Simulation summary

Au2SnS2Se in Cmc21, No. 36 was studied in LDA (remark: doubtful), where its orientationally averaged effective hole mass (harmonic average) equals 0.605 m0.

Within PBEsol, chalcopyrite silver aluminum disulfide (shear strain of +4.5% between the [110] and [001] directions) is found to have an orientationally averaged effective hole mass (harmonic average) of 0.696 m0, an E(ε) − E(0) of 3.356 meV atom⁻¹ and a tangential stress of 1.168 GPa.

MnC18N5H16O4 in P-1 (+4.5% uniaxial strain along [001]) was studied in r2SCAN (remark: doubtful), where its orientationally averaged effective hole mass (harmonic average) equals 1.472 m0.

ordered Mg0.125Zn0.875Se in I-42m, No. 121 was studied in PBEsol, where its orientationally averaged effective hole mass (harmonic average) equals 0.248 m0.

Within r2SCAN, the potassium cadmium zinc arsenide KCd2Zn2As3 in R-3m, No. 166 (remark: doubtful: the gap is so narrow that the bands may be inverted) is found to have an orientationally averaged effective hole mass (harmonic average) of 0.077 m0.

Within PBEsol, CsBrF2 in P63/mmc (remark: doubtful) is found to have an orientationally averaged effective hole mass (harmonic average) of 3.240 m0.

Within r2SCAN+D3(BJ), C4F6 in R-3m, No. 166 (pressure: 1.5 GPa) (remark: doubtful) is found to have an orientationally averaged effective hole mass (harmonic average) of 8.428 m0.

the barium calcium manganese oxide BaCaMnO4 in I4mm, No. 107 was studied in PBEsol, where its orientationally averaged effective hole mass (harmonic average) equals 1.679 m0, its Hill shear modulus equals 61.11 GPa, its Young's modulus (Voigt–Reuss–Hill average) equals 154.0 GPa, its maximum phonon frequency at Γ (simulation cell) equals 751.9 cm-1, its largest single-site spin moment (m_max) equals 2.365 μ_B and its ν_VRH equals 0.260.

Within r2SCAN, the lead strontium telluride Pb4SrTe5 in R-3m, No. 166 is found to have an orientationally averaged effective hole mass (harmonic average) of 0.194 m0.

MgBeSi2As4 in I-4 (-3% biaxial strain in the (001) plane) was studied in r2SCAN, where its orientationally averaged effective hole mass (harmonic average) equals 0.269 m0, its E(ε) − E(0) equals 14.61 meV atom⁻¹ and its avg. in-plane stress (+ = tension) equals -3.817 GPa.

Within r2SCAN+rVV10, eriochalcite (H4CuO2Cl2) (pressure: 5 GPa) (remark: doubtful) is found to have an orientationally averaged effective hole mass (harmonic average) of 3.145 m0.

Within rev-vdW-DF2, ordered SnSe0.5Te0.5 in Cm, No. 8 (remark: doubtful: the gap is so narrow that the bands may be inverted) is found to have an orientationally averaged effective hole mass (harmonic average) of 0.128 m0.

ordered Sr0.5Ca0.5SnO3 in Pmn21, No. 31 was studied in r2SCAN, where its orientationally averaged effective hole mass (harmonic average) equals 2.491 m0.

Within rev-vdW-DF2, the titanium tin platinum sulfide TiSnPtS6 in P3m1, No. 156 (-1.6% biaxial strain parallel to (0001)) (remark: doubtful: the gap is so narrow that the bands may be inverted) is found to have an orientationally averaged effective hole mass (harmonic average) of 1.096 m0.

Within r2SCAN+D3(BJ), montroydite (mercury oxide) (remark: doubtful) is found to have an orientationally averaged effective hole mass (harmonic average) of 1.242 m0.

Within v2-sregTM, Rb2BaCd2S4 in C2/m (remark: doubtful) is found to have an orientationally averaged effective hole mass (harmonic average) of 1.404 m0.

Within HSE06+D3, In4Ga2Se5S in P3m1 (-2.4% uniaxial strain along [1-100]) (remark: doubtful: the cell may not be fully relaxed) is found to have an orientationally averaged effective hole mass (harmonic average) of 0.335 m0, an E(ε) − E(0) of 4.340 meV atom⁻¹ and a tension-positive uniaxial stress of -1.916 GPa.

NaLiB2C2 in P-6m2 (+2% uniaxial strain along [0001]) was studied in MS2, where its orientationally averaged effective hole mass (harmonic average) equals 0.620 m0.

Within r2SCAN+D3(BJ), dithallium oxide in R-3m, No. 166 (uniaxial [11-20] strain of -0.75%) (remark: doubtful) is found to have an orientationally averaged effective hole mass (harmonic average) of 0.266 m0.

Na5H4F in R-3m (+0.5% biaxial strain in the (0001) plane) was studied in r2SCAN, where its orientationally averaged effective hole mass (harmonic average) equals 2.361 m0, its E(ε) − E(0) equals 0.160 meV atom⁻¹ and its avg. in-plane stress (+ = tension) equals 0.361 GPa.

Within r2SCAN+D3(BJ)-ATM, the potassium lithium uranium oxide K2Li4UO6 in P-3m1, No. 164 is found to have an orientationally averaged effective hole mass (harmonic average) of 2.249 m0.

Within MGGAC, ordered KAlS1.5Te0.5 in C2, No. 5 (same cell size and shape as Ag2Al2S3Te) is found to have an orientationally averaged effective hole mass (harmonic average) of 0.952 m0.

Within optB88-vdW, C7H4BrNS in P21, No. 4 (remark: doubtful) is found to have an orientationally averaged effective hole mass (harmonic average) of 5.352 m0.

Within r2SCAN+D3(BJ), NbOBrI2 in C2/m, No. 12 ((010)-plane biaxial strain: +1%, cell clamped out of plane) is found to have an orientationally averaged effective hole mass (harmonic average) of 1.094 m0, an E(ε) − E(0) of 0.408 meV atom⁻¹ and an avg. in-plane stress (+ = tension) of 0.313 GPa.

Within HISS, C6H7NS3 in P21/m, No. 11 (remark: doubtful) is found to have an orientationally averaged effective hole mass (harmonic average) of 1.844 m0.

Within mBEEF, the magnesium silver gallium selenide MgAgGaSe3 in Cm, No. 8 is found to have an orientationally averaged effective hole mass (harmonic average) of 0.905 m0.

C10F4N4S4 in P21/c, No. 14 was studied in rVV10 (remark: doubtful), where its orientationally averaged effective hole mass (harmonic average) equals 1.845 m0.

NaCaLuH6 in P-6 was studied in PBEsol, where its orientationally averaged effective hole mass (harmonic average) equals 1.412 m0, its Hill shear modulus equals 39.55 GPa, its Young's modulus (Voigt–Reuss–Hill average) equals 95.05 GPa, its elastic modulus C11 equals 97.10 GPa and its elastic modulus C12 equals 27.38 GPa.

Within LDA, C5H4N2O3Se2 in P-1, No. 2 (remark: doubtful) is found to have an orientationally averaged effective hole mass (harmonic average) of 2.456 m0.

Within MS1, the lanthanum yttrium scandium sulfide La2Y3ScS9 in P3m1, No. 156 is found to have an orientationally averaged effective hole mass (harmonic average) of 0.656 m0.

Within rVV10, IrSi4O10 in P4/ncc, No. 130 is found to have an orientationally averaged effective hole mass (harmonic average) of 3.594 m0.

Within LAK, Sr3ZrTi2O9 in Cmmm (at 6 GPa) is found to have an orientationally averaged effective hole mass (harmonic average) of 1.375 m0.